Simulation summary

Crystal & Symmetry & System & Theory & Remark & ⁹¹Zr quadrupole coupling constant CQ [MHz] & Asymmetry parameter of the electric-field-gradient (EFG) tensor \\
\hline
monoclinic zirconium(IV) oxide & P2_1/c, no. 14 & Rh incorporated on the Zr sublattice, charge +2, spin 3/2, about C1 symmetry, nucleus: Zr with 7 O at 2.03 to 2.29 Å, 3.8 Å from the atom with the most spin & HSE06 hybrid DFT & not checked against measurements; a lower, rearranged state exists & -43.4 & 0.08 \\